crystal & symmetry & lab value & functional & remark & E$_{form}$ [eV per atom] \\
\hline
rock-salt AlAs & - & AlAs (F-43m): formation enthalpy -27.8 kcal/mol (298 K) & PET-MAD-S 1.6 (machine-learned potential) & - & -0.26 \\
MnCo$_{3}$PbSi$_{3}$ & R3, No. 146 & - & LDA & doubtful: it includes the strain energy of another functional's geometry & -0.13 \\
TiTaGe2Si2 & F222 & - & PET-OMAD-S (machine-learned potential) & - & -0.51 \\
CdSnSSe & P4/mmm & - & MS2 & doubtful: it includes the strain energy of another functional's geometry & -0.41 \\
Zr2Cr2WRe & C2/m & - & r2SCAN & - & -0.09 \\
CdPtCl$_{6}$ & R$\bar{3}$m, No. 166 & - & LDA & doubtful: it includes the strain energy of another functional's geometry & -0.84 \\
Cu$_{2}$BrI & P3m1, No. 156 & - & PBEsol & - & -0.28 \\
ZrTaSi$_{4}$ & F222, No. 22 & - & LDA & - & -0.60 \\
BaSrAl$_{2}$As$_{2}$ & Pm, No. 6 & - & MACE-MPA-0 (machine-learned potential) & - & -0.60 \\
PdCu$_{2}$AuSn$_{2}$ & I4mm, No. 107 & - & PBE & - & -0.18 \\
MgAgPO4 & Cmcm & - & MACE-MPA-0+D3(BJ) (machine-learned potential) & - & -2.19 \\
ScHF & F$\bar{4}$3m, No. 216 & - & PBE & - & -1.79 \\